formula & symmetry & case & theory & remark & result \\
\hline
Si5Ge3Sn2 & R3m & +2.4% uniaxial strain along [0001], other dimensions held & optB86b-vdW & - & average DOS within approximately ±0.2 eV of the Fermi level 0.049 states/eV per atom \\
iridium nickel silicide IrNiSi$_2$ & Pmn2$_1$ & (001) in-plane biaxial strain of +3%, no out-of-plane cell relaxation & DFT (PBEsol) & - & average DOS within approximately ±0.2 eV of the Fermi level 0.186 states/eV per atom; E$_{strained}$ − E$_{unstrained}$ 33.29 meV/atom; half-trace of the in-plane stress tensor (compression negative) 12.72 GPa \\
WMo3N4 & P-3m1 & -0.75% uniaxial strain along [0001] & DFT (r2SCAN) & - & average DOS within approximately ±0.2 eV of the Fermi level 0.341 states/eV per atom; E$_{strained}$ − E$_{unstrained}$ 1.218 meV/atom; axial stress under uniaxial loading (tensile positive) -5.096 GPa \\
indium gallium copper oxide InGaCuO$_4$ & R3m & uniaxial ε_[0001] = +2%, ε$_⊥$ = 0 & PW91 & - & average DOS within approximately ±0.2 eV of the Fermi level 0.357 states/eV per atom; spin polarization near the Fermi level -84.66 %; largest atomic spin magnetic moment 0.603 μB \\
rock salt YSe & Fm$\bar{3}$m & under 0.5 GPa & DFT (PBE) & - & average DOS within approximately ±0.2 eV of the Fermi level 0.515 states/eV per atom; average Fermi velocity 8.196 10⁵ m/s \\
CoCu$_2$ intermetallic & P$\bar{3}$m1 & - & revPBE & - & average DOS within approximately ±0.2 eV of the Fermi level 0.736 states/eV per atom; average Fermi velocity 4.044 10⁵ m/s; spin polarization near the Fermi level -56.29 %; largest atomic spin magnetic moment 1.540 μB \\
FePdCo2 & I4/mmm & -2.4% biaxial strain in the (001) plane & DFT (LDA) & - & average DOS within approximately ±0.2 eV of the Fermi level 1.074 states/eV per atom; average Fermi velocity 2.921 10⁵ m/s; spin polarization near the Fermi level -66.97 %; largest atomic spin magnetic moment 2.657 μB \\
PbGeCS & P3m1 & - & PBE+D3(BJ) & doubtful & average DOS within approximately ±0.2 eV of the Fermi level 0.085 states/eV per atom \\
Ta & Im$\bar{3}$m & - & DFT (PBE) & - & average DOS within approximately ±0.2 eV of the Fermi level 1.351 states/eV per atom; average Fermi velocity 5.873 10⁵ m/s \\
SbNbTe$_4$ & P$\bar{6}$m2 & under 2 GPa & optB88-vdW & - & average DOS within approximately ±0.2 eV of the Fermi level 0.840 states/eV per atom \\
titanium iron tin carbide Ti$_2$Fe$_4$SnC & P4/mmm & - & LDA (VWN) & doubtful & average DOS within approximately ±0.2 eV of the Fermi level 0.331 states/eV per atom \\
LaAu intermetallic & Cmcm & under 1 GPa & DFT (PBEsol) & - & average DOS within approximately ±0.2 eV of the Fermi level 0.715 states/eV per atom; average Fermi velocity 4.449 10⁵ m/s \\
B32 CdLi & - & - & DFT (r2SCAN) & - & average DOS within approximately ±0.2 eV of the Fermi level 0.315 states/eV per atom; average Fermi velocity 10.87 10⁵ m/s; Voigt–Reuss–Hill shear modulus 18.58 GPa; E$_{Hill}$ 48.25 GPa; elastic tensor component C$_{11}$ 48.54 GPa; elastic tensor component C$_{12}$ 35.54 GPa \\
CuNaHBr$_2$ & Pmmm & under 5 GPa & DFT (LDA) & - & average DOS within approximately ±0.2 eV of the Fermi level 0.233 states/eV per atom \\
La$_2$PtAlSn$_2$ intermetallic & Imm2 & biaxial ε$_∥$ = +0.8%, (001) plane & DFT (PBE) & - & average DOS within approximately ±0.2 eV of the Fermi level 0.691 states/eV per atom; E$_{strained}$ − E$_{unstrained}$ 1.108 meV/atom; half-trace of the in-plane stress tensor (compression negative) 0.838 GPa \\
strontium lead oxide SrPbO$_3$ & P3m1 & - & SCAN & doubtful & average DOS within approximately ±0.2 eV of the Fermi level 0.051 states/eV per atom \\
W$_6$Mo intermetallic & Fmmm & +0.75% uniaxial deformation along [010] & r2SCAN+rVV10 & - & average DOS within approximately ±0.2 eV of the Fermi level 0.416 states/eV per atom; E$_{strained}$ − E$_{unstrained}$ 1.176 meV/atom; axial stress under uniaxial loading (tensile positive) 3.301 GPa \\
PbSiP$_2$ & P3m1 & lattice fixed to that of PbSiAs$_2$ & DFT (PBE) & - & average DOS within approximately ±0.2 eV of the Fermi level 0.569 states/eV per atom; average Fermi velocity 4.482 10⁵ m/s \\
europium aluminum silicide EuAl$_2$Si$_2$ & P$\bar{3}$m1 & - & DFT (PBE) & doubtful & average DOS within approximately ±0.2 eV of the Fermi level 0.644 states/eV per atom; spin polarization near the Fermi level 77.11 % \\
NbPC & R$\bar{3}$m & - & DFT (LDA) & - & average DOS within approximately ±0.2 eV of the Fermi level 0.523 states/eV per atom \\
NbMo intermetallic & Cmmm & shear strain of +5.4% between the [010] and [001] directions & DFT (PBEsol) & - & average DOS within approximately ±0.2 eV of the Fermi level 0.616 states/eV per atom; average Fermi velocity 7.617 10⁵ m/s; E$_{strained}$ − E$_{unstrained}$ 18.72 meV/atom; shear stress 6.684 GPa \\
InIO3 & P63 & - & RPBE & - & average DOS within approximately ±0.2 eV of the Fermi level 0.299 states/eV per atom \\
tantalum selenide TaSe$_2$ & - & sheet & optB88-vdW & - & average DOS within approximately ±0.2 eV of the Fermi level 0.622 states/eV per atom \\
CoAl intermetallic & R$\bar{3}$m & biaxial ε$_∥$ = +2%, (0001) plane & LAK & - & average DOS within approximately ±0.2 eV of the Fermi level 0.506 states/eV per atom; average Fermi velocity 4.567 10⁵ m/s; spin polarization near the Fermi level -45.91 %; largest atomic spin magnetic moment 1.579 μB \\
corundum V$_2$O$_3$ & - & shear strain of +3% between the [11$\bar{2}$0] and [1$\bar{1}$00] directions & DFT (PBEsol) & doubtful & average DOS within approximately ±0.2 eV of the Fermi level 0.316 states/eV per atom; spin polarization near the Fermi level 20.47 % \\
NiCu$_2$Zn intermetallic & P4/mmm & +0.8% uniaxial deformation along [110] & revPBE & - & average DOS within approximately ±0.2 eV of the Fermi level 0.288 states/eV per atom; average Fermi velocity 6.292 10⁵ m/s \\
hafnium titanium germanide HfTiGe$_2$ & Pmn2$_1$ & - & DFT (r2SCAN) & doubtful & average DOS within approximately ±0.2 eV of the Fermi level 0.249 states/eV per atom \\
WCoPtNi intermetallic & Pmmm & - & DFT (PBE) & - & average DOS within approximately ±0.2 eV of the Fermi level 1.314 states/eV per atom \\
ScInSn intermetallic & F$\bar{4}$3m & - & DFT (PBEsol) & - & average DOS within approximately ±0.2 eV of the Fermi level 0.966 states/eV per atom; average Fermi velocity 4.109 10⁵ m/s \\
Na2PbNP & P4/mmm & - & DFT (r2SCAN) & - & average DOS within approximately ±0.2 eV of the Fermi level 0.956 states/eV per atom \\
Pd$_3$Cu$_3$Sn$_2$ intermetallic & R$\bar{3}$m & under 16 GPa & LAK & - & average DOS within approximately ±0.2 eV of the Fermi level 0.247 states/eV per atom \\
Ni$_3$Pd$_3$GeSi$_2$ & P$\bar{6}$ & - & DFT (PBE) & - & average DOS within approximately ±0.2 eV of the Fermi level 0.248 states/eV per atom \\